r²SCAN gives an O atom (bonded to 1 In, 1 Ga and 2 Zn; 2.40 Å from the defect) at an O vacancy holding one H (charge -1; as H on metal; the missing O was bonded to 1 Ga and 2 Zn; nearest metals Zn at 1.6 Å, Ga at 1.6 Å, Zn at 2.6 Å, Zn at 2.7 Å and Zn at 3.4 Å) in amorphous phase of In-Ga-Zn-O with 2:1:1 cation stoichiometry (remark: such values missed their lab check; a learned potential made the glass; it may ionize in a larger cell; metals trap two of the electrons, and in HSE06 such forms are almost never as stable as charge +1) a quadrupole coupling C_Q of ¹⁷O of -2.68 MHz and a field-gradient asymmetry η of 0.64.

LAK on r²SCAN geometries predicts that an O atom (bonded to 3 Ga; 3.76 Å from the defect) at an O vacancy (charge +2; the missing O was bonded to 1 Ga and 2 Zn; nearest metals Ga at 2.3 Å, Zn at 2.4 Å, Zn at 2.9 Å, Ga at 2.9 Å and Ga at 3.1 Å) in amorphous Ga-Zn oxide (Ga:Zn = 1:1) (remark: such values missed their lab check; a learned potential made the glass) has a quadrupole coupling C_Q of ¹⁷O of 5.91 MHz.

HSE06 on r²SCAN geometries gives an O atom (bonded to 1 In and 2 Ga; 2.86 Å from the defect) at an O vacancy holding one H (charge +1; as H on metal; the missing O was bonded to 1 In and 2 Ga; nearest metals Ga at 1.9 Å, Ga at 2.1 Å, In at 2.2 Å, Ga at 3.6 Å and Ga at 3.6 Å) in amorphous In-Ga oxide (In:Ga = 1:5) (remark: such values missed their lab check; a learned potential made the glass) a quadrupole coupling C_Q of ¹⁷O of 4.82 MHz.

LAK on r²SCAN geometries gives an O atom (bonded to 3 Ga; 3.36 Å from the defect) at interstitial H (charge -1; as a hydroxyl; nearest metals Ga at 2.3 Å, Ga at 2.6 Å, Ga at 2.7 Å, Zn at 3.0 Å and Ga at 3.2 Å) in a-GaZnO (Ga:Zn = 5:1) (remark: such values missed their lab check; a learned potential made the glass; metals trap two of the electrons; includes a lasting rearrangement of the glass; the sign means little, as η is near 1) a quadrupole coupling C_Q of ¹⁷O of -3.98 MHz.

r²SCAN predicts that an O atom (bonded to 2 In and 2 Ga; 3.07 Å from the defect) at an O vacancy (charge 0; the missing O was bonded to 1 In, 1 Ga and 1 Zn; nearest metals Zn at 1.6 Å, Ga at 1.6 Å, In at 2.2 Å, Ga at 3.2 Å and Ga at 3.7 Å) in amorphous In-Ga-Zn oxide (In:Ga:Zn = 3:2:1) (remark: such values missed their lab check; a learned potential made the glass) has a quadrupole coupling C_Q of ¹⁷O of 2.69 MHz and a field-gradient asymmetry η of 0.74.

LAK on r²SCAN geometries gives an O atom (bonded to 2 In and 1 Zn; 3.58 Å from the defect) at an O vacancy with one H 4.4 Å away (charge -1; as H on metal; the missing O was bonded to 2 In and 2 Zn; the metals nearest to the vacant site are In at 1.8 Å, In at 2.0 Å, Zn at 2.2 Å, Zn at 3.2 Å and In at 3.5 Å) in amorphous In-Zn oxide (In:Zn = 2:1) (remark: such values missed their lab check; a learned potential made the glass; the structure isn't a minimum in HSE06; it may ionize in a larger cell; metals trap two of the electrons, and in HSE06 such forms are almost never as stable as charge +1) a quadrupole coupling C_Q of ¹⁷O of 3.22 MHz.

r²SCAN predicts that an O atom (bonded to 3 Ga; 2.90 Å from the defect) at an O vacancy (charge 0; the missing O was bonded to 3 Ga; nearest metals Ga at 1.5 Å, Ga at 1.7 Å, Ga at 2.5 Å, Ga at 3.3 Å and Ga at 3.5 Å) in amorphous phase of In-Ga-Zn-O with 1:4:1 cation stoichiometry (remark: such values missed their lab check; a learned potential made the glass) has a quadrupole coupling C_Q of ¹⁷O of 4.45 MHz and a field-gradient asymmetry η of 0.24.

r²SCAN gives an O atom (of a hydroxyl; neighbours In at 2.13 Å (which has 6 O), Ga at 2.20 Å (5 O), In at 2.25 Å (6 O); H at 0.974 Å; 0.97 Å from the defect) at interstitial H (charge +1; as a hydroxyl; nearest metals Ga at 2.2 Å, In at 2.6 Å, In at 2.6 Å, In at 2.7 Å and In at 2.7 Å) in a-InGaO (In:Ga = 3:1) (remark: such values missed their lab check; a learned potential made the glass) a quadrupole coupling C_Q of ¹⁷O of -5.93 MHz and a field-gradient asymmetry η of 0.45.

LAK on r²SCAN geometries gives an O atom (bonded to 2 In and 1 Ga; 3.02 Å from the defect) at an O vacancy (charge +2; the missing O was bonded to 3 In; nearest metals In at 2.3 Å, In at 2.6 Å, Ga at 2.9 Å, In at 3.3 Å and Ga at 3.4 Å) in a-InGaO (In:Ga = 2:1) (remark: such values missed their lab check; a learned potential made the glass) a quadrupole coupling C_Q of ¹⁷O of 4.04 MHz.

r²SCAN with semicore states gives an O atom (bonded to 2 Ga and 1 Zn at 1.83 to 1.90 Å) in a-GaZnO (Ga:Zn = 2:1) (defect-free quenched configuration #4) (remark: such values missed their lab check; a learned potential made the glass) a quadrupole coupling C_Q of ¹⁷O of 4.88 MHz.

r²SCAN predicts that an O atom (bonded to 1 In, 1 Ga and 1 Zn; 2.59 Å from the defect) at an O vacancy (charge 0; the missing O was bonded to 1 Ga and 3 Zn; nearest metals Zn at 1.5 Å, Ga at 1.6 Å, Zn at 2.0 Å, Zn at 2.7 Å and Zn at 3.5 Å) in amorphous phase of In-Ga-Zn-O with 1:3:6 cation stoichiometry (remark: such values missed their lab check; a learned potential made the glass) has a quadrupole coupling C_Q of ¹⁷O of 5.28 MHz and a field-gradient asymmetry η of 0.56.

LAK on r²SCAN geometries predicts that an O atom (bonded to 1 In, 1 Ga and 2 Zn; 2.80 Å from the defect) at an O vacancy holding one H (charge -1; as H on metal; the missing O was bonded to 1 Ga and 2 Zn; nearest metals Ga at 1.6 Å, Zn at 1.7 Å, Zn at 2.3 Å, Zn at 3.1 Å and Zn at 3.2 Å) in amorphous phase of In-Ga-Zn-O with 1:1:4 cation stoichiometry (remark: such values missed their lab check; a learned potential made the glass; metals trap two of the electrons, and in HSE06 such forms are almost never as stable as charge +1; the sign means little, as η is near 1) has a quadrupole coupling C_Q of ¹⁷O of -2.58 MHz.

r²SCAN gives an O atom (bonded to 2 In and 1 Zn; 3.88 Å from the defect) at interstitial H (charge -1; as a hydroxyl; nearest metals Zn at 2.2 Å, In at 2.4 Å, In at 2.6 Å, Zn at 2.7 Å and Zn at 2.8 Å) in amorphous phase of In-Ga-Zn-O with 2:1:3 cation stoichiometry (remark: such values missed their lab check; a learned potential made the glass; it may ionize in a larger cell; metals trap two of the electrons, and in HSE06 such forms are almost never as stable as charge +1) a quadrupole coupling C_Q of ¹⁷O of 4.60 MHz and a field-gradient asymmetry η of 0.54.

HSE06 on r²SCAN geometries predicts that an O atom (bonded to 2 In and 2 Zn; 3.79 Å from the defect) at interstitial H (charge +1; as a hydroxyl; nearest metals Zn at 2.2 Å, Zn at 2.5 Å, In at 2.6 Å, In at 2.6 Å and In at 2.8 Å) in amorphous In-Zn oxide (In:Zn = 1:2) (remark: such values missed their lab check; a learned potential made the glass) has a quadrupole coupling C_Q of ¹⁷O of 3.31 MHz.

r²SCAN gives an O atom (bonded to 2 In, 1 Ga and 1 Zn; 2.75 Å from the defect) at interstitial H (charge -1; as H on metal; nearest metals In at 1.8 Å, Zn at 2.0 Å, Ga at 2.7 Å, In at 2.8 Å and Zn at 2.9 Å) in amorphous phase of In-Ga-Zn-O with 3:1:2 cation stoichiometry (remark: such values missed their lab check; a learned potential made the glass; usually not the lowest form at this charge; includes a lasting rearrangement of the glass; the sign means little, as η is near 1) a quadrupole coupling C_Q of ¹⁷O of -2.29 MHz and a field-gradient asymmetry η of 0.95.

HSE06 on r²SCAN geometries gives an O atom (bonded to 3 Ga; 2.91 Å from the defect) (the lower in coupling of 2 such) at interstitial H (charge -1; as H on metal; nearest metals Ga at 1.5 Å, Ga at 2.5 Å, Ga at 2.8 Å, Ga at 3.2 Å and Ga at 3.4 Å) in amorphous Ga2O3 (remark: such values missed their lab check; a learned potential made the glass; usually not the lowest form at this charge) a quadrupole coupling C_Q of ¹⁷O of 5.39 MHz.

r²SCAN predicts that an O atom (bonded to 1 In and 3 Zn; 3.89 Å from the defect) at interstitial H (charge +1; as a hydroxyl; nearest metals Ga at 2.3 Å, In at 2.6 Å, Ga at 2.8 Å, Ga at 2.8 Å and Ga at 2.9 Å) in amorphous phase of In-Ga-Zn-O with 1:2:1 cation stoichiometry (remark: such values missed their lab check; a learned potential made the glass) has a quadrupole coupling C_Q of ¹⁷O of -2.53 MHz and a field-gradient asymmetry η of 0.37.

r²SCAN with semicore states gives an O atom (bonded to 1 In, 1 Ga and 1 Zn at 1.81 to 2.15 Å) in amorphous phase of In-Ga-Zn-O with 1:1:2 cation stoichiometry (defect-free quenched configuration #7) (remark: such values missed their lab check; a learned potential made the glass) a quadrupole coupling C_Q of ¹⁷O of 4.42 MHz.

LAK on r²SCAN geometries predicts that an O atom (bonded to 4 In; 2.59 Å from the defect) at an O vacancy (charge 0; the missing O was bonded to 4 In; nearest metals In at 1.7 Å, In at 2.0 Å, In at 2.3 Å, In at 2.7 Å and In at 3.4 Å) in In2O3 in the amorphous state (remark: such values missed their lab check; a learned potential made the glass) has a quadrupole coupling C_Q of ¹⁷O of 3.84 MHz.

r²SCAN with semicore states predicts that an O atom (bonded to 2 In and 2 Ga at 1.85 to 2.49 Å) in a-InGaO (In:Ga = 1:1) (defect-free quenched configuration #7) (remark: such values missed their lab check; a learned potential made the glass) has a quadrupole coupling C_Q of ¹⁷O of 3.49 MHz.

LAK on r²SCAN geometries predicts that an O atom (bonded to 2 In, 1 Ga and 1 Zn at 1.97 to 2.26 Å) in amorphous phase of In-Ga-Zn-O with 4:1:1 cation stoichiometry (defect-free quenched configuration #7) (remark: such values missed their lab check; a learned potential made the glass) has a quadrupole coupling C_Q of ¹⁷O of 2.86 MHz.

r²SCAN with semicore states predicts that an O atom (bonded to 3 In and 1 Zn at 2.15 to 2.22 Å) in amorphous In-Zn oxide (In:Zn = 5:1) (defect-free, quenched sample 6) (remark: such values missed their lab check; a learned potential made the glass) has a quadrupole coupling C_Q of ¹⁷O of 0.97 MHz.

r²SCAN predicts that an O atom (bonded to 2 In and 1 Ga; 3.70 Å from the defect) at an O vacancy holding one H (charge +1; as H on metal; the missing O was bonded to 2 In and 2 Ga; nearest metals Ga at 1.9 Å, Ga at 2.4 Å, In at 2.4 Å, In at 2.8 Å and In at 3.4 Å) in amorphous phase of In-Ga-Zn-O with 2:3:1 cation stoichiometry (remark: such values missed their lab check; a learned potential made the glass) has a quadrupole coupling C_Q of ¹⁷O of 6.56 MHz and a field-gradient asymmetry η of 0.55.

r²SCAN gives an O atom (of a hydroxyl; neighbours Zn at 2.07 Å (which has 4 O), In at 2.15 Å (5 O), In at 2.35 Å (6 O); H at 0.995 Å; 0.99 Å from the defect) at an O vacancy holding two H (charge +2; as one H on metal and a hydroxyl; the missing O was bonded to 2 In and 2 Zn; nearest metals Zn at 1.8 Å, In at 2.4 Å, In at 2.4 Å, Zn at 2.8 Å and Zn at 3.6 Å) in a-InZnO (In:Zn = 1:5) (remark: such values missed their lab check; a learned potential made the glass) a quadrupole coupling C_Q of ¹⁷O of -4.49 MHz and a field-gradient asymmetry η of 0.71.